Simulation summary

Task: estimate the PBEsol result for the (100) surface of Ta3NbP4 (space group Imm2) (6.6 Å film).
Answer: work function 4.2 eV

Q: What does r2SCAN+D3(BJ)-ATM give for V_Nb^0 (site 7 of 7) in W3Nb13 (space group Amm2) (cell size N_atoms = 32)?
A: The DOS near EF (about ±0.4 eV) is 1.083 states/eV per atom.

Q: What does PBEsol+DMFT give for PtFe8 (space group I4/mmm)?
A: The maximum long-time d-shell magnetic moment in the paramagnetic phase is 1.972 μ_B and the maximum instantaneous local moment of a d shell is 2.439 μ_B.

Task: estimate the MACE-MPA-0+D3(BJ) (machine-learned potential) result for a freestanding sheet of ThOI2 (space group R3m) (4-layer).
Answer: energy of cleavage 0.3 J m⁻²

Q: What does HSE06 give for Hf_Ca (site 2 of 2) in two-layer pseudowollastonite (calcium metasilicate) (space group C2/c) (site fraction 1/6)?
A: The a is 11.71 Å, the unit cell dimension b is 6.660 Å, the unit-cell parameter c is 10.74 Å, the mean dopant–neighbour distance over the 8 closest atoms is 2.477 Å and the ΔV/V (per-atom volumes) is -1.827 %.

Q: What does r²SCAN give for a freestanding sheet of Sb2S2Te (space group R3m) (2-layer)?
A: The electron effective mass is 0.18 mₑ.

Q: What does r²SCAN give for Bi_Se (site 1 of 2) in CdBeSe2 (space group Pna21) (site fraction 1/16)?
A: The a is 6.762 Å, the unit cell dimension b is 8.106 Å, the unit-cell parameter c is 6.619 Å, the mean dopant–neighbour distance over the 2 closest atoms is 2.464 Å and the ΔV/V (per-atom volumes) is 2.008 %.

Q: What does r2SCAN+SOC give for In4Bi3 (space group R-3)?
A: The DOS near EF (about ±0.4 eV) is 0.460 states/eV per atom.

Task: estimate the SCAN+rVV10 result for the (010) surface of ZnCu2SiS3Se (space group Cm) (film 14.8 angstroms in thickness).
Answer: valence band maximum below the vacuum level 5.7 eV

Q: What does PBEsol give for a neutral N vacancy in CaInN (space group P4/nmm) (24-atom cell)?
A: The DOS near EF (about ±0.4 eV) is 0.135 states/eV per atom.

Task: estimate the HSE06 result for a neutral H interstitial in Ca2SnS4 (space group Pbam) (28-atom cell).
Answer: computed largest gap near EF 1.462 eV and computed highest occupied to lowest unoccupied eigenvalue gap 0.000 eV
Measurements on undoped Ca2SnS4 (orthorhombic) find a band gap of 2.32 eV.

Q: What does r2SCAN+D3(BJ) give for Cd_Sb (site 4 of 6) in InBiSb6Te12 (space group P1) (site fraction 1/12)?
A: The a is 4.282 Å, the unit cell dimension b is 7.414 Å, the unit-cell parameter c is 20.52 Å, the mean dopant–neighbour distance over the 6 closest atoms is 3.037 Å and the ΔV/V (per-atom volumes) is -1.150 %.

Task: estimate the TM result for Mg3Y2Cu (space group R-3m).
Answer: DOS near EF (about ±0.4 eV) 0.947 states/eV per atom

Q: What does PBEsol give for Vac_V^0 in a sheet of V2MgO2F8 (cell size N_atoms = 26) (remark: doubtful)?
A: The conduction band minimum below the vacuum level is 9.0 eV.

Task: estimate the HSE06 result for the (100) surface of TaYGe (space group P4/nmm) (film 8.0 angstroms in thickness).
Answer: computed bandgap energy 0.0 eV

Q: What does r²SCAN give for Ta_Hf (site 2 of 2) in HfAs (space group R3m) (site fraction 1/14)?
A: The a is 3.720 Å, the unit-cell parameter c is 19.65 Å, the mean dopant–neighbour distance over the 6 closest atoms is 2.676 Å and the ΔV/V (per-atom volumes) is -0.820 %.

Q: What does optPBE-vdW give for Hf_Sc (site 2 of 2) in ZrPbSc2O6 (space group R3) (site fraction 1/8)?
A: The computed largest gap near EF is 3.171 eV and the computed highest occupied to lowest unoccupied eigenvalue gap is 0.000 eV.

Task: estimate the HSE06 result for the (001) surface of Ga2Rh4Mg5 (space group P-1) (film 14.9 angstroms in thickness).
Answer: computed bandgap energy 0.0 eV

Task: estimate the HSE06 result for the (001) surface of MgSi2O5 (space group Cmcm) (film 14.4 angstroms in thickness).
Answer: valence band maximum below the vacuum level 8.4 eV

Task: estimate the HSE06 result for Sn3Au4Sb (space group Pmm2).
Answer: computed bandgap energy 0.0 eV

Task: estimate the r²SCAN result for Ti_Nb^0 in Nb2TiSb (space group P42/mmc) (32-atom simulation cell, with respect to the elemental phases).
Answer: formation energy E_f -0.1 eV

Task: estimate the PBEsol result for the (100) surface of CoPSe (space group Pca21) (11.0 Å film).
Answer: specific surface energy 1.3 J m⁻²

Q: What does PBEsol give for a neutral Mg vacancy in MgCe2Si2 (space group P4/mbm) (30-atom cell)?
A: The DOS near EF (about ±0.4 eV) is 3.588 states/eV per atom, the M_tot per cell is 5.743 μ_B and the highest spin magnetic moment among all atomic sites is 0.497 μ_B.

Q: What does LDA give for VCo3 (space group Pm-3m)?
A: The DOS near EF (about ±0.4 eV) is 1.006 states/eV per atom.

Task: estimate the r2SCAN+D3(BJ) result for the (010) surface of TiNb2C3 (space group C2/m) (film 4.7 angstroms in thickness).
Answer: DOS near EF (about ±0.2 eV) 0.444 states/eV per atom

Task: estimate the r²SCAN result for V_Al^0 (site 2 of 3) in Al3W (space group Pmm2) (cell size N_atoms = 32).
Answer: DOS near EF (about ±0.4 eV) 0.335 states/eV per atom

Q: What does PET-MAD-S 1.6 (machine-learned potential) give for Ba substituting for La in LaNiO6At (space group P312) (1 in 6)?
A: The ΔE_sub is 2.3 eV.

Task: estimate the rVV10 result for MnCrSe4 (space group P2/m).
Answer: average volume per atom 21 Å³ per atom

Q: What does r²SCAN give for Ni7Nb6 (space group R-3m)?
A: The a is 4.846 Å, the unit-cell parameter c is 26.22 Å, the volumetric mass density is 9.045 g/cc, the avg. NN distance rNN is 2.527 Å and the minimum interatomic distance is 2.415 Å.

Task: estimate the PBEsol result for Ir4Fe4Cr (space group I4/mmm) (remark: doubtful).
Answer: stiffness matrix element C13 122.5 GPa, stiffness matrix element C33 346.6 GPa, stiffness matrix element C44 188.4 GPa, max. Γ phonon freq. (computed cell) 261.9 cm⁻¹, highest spin magnetic moment among all atomic sites 1.879 μ_B and ν_VRH 0.196

Task: estimate the PBEsol result for Al2CuAg2 (space group R3m).
Answer: DOS near EF (about ±0.4 eV) 0.294 states/eV per atom

Q: What does rev-vdW-DF2 give for a (101)-oriented film of Zr4Mg5 (approximately 8 Å in thickness, {103}-oriented in the parent tetragonal frame, indium in place of the outermost magnesium)?
A: The work function is 4.2 eV.